First-principles data

crystal & symmetry & theory & calculated minimum direct energy gap [eV] & calculated band gap with SOC [eV] \\
\hline
monoclinic SrNp$_4$O$_{12}$ & C2/m & r2SCAN+U & 1.45 & 0.90 \\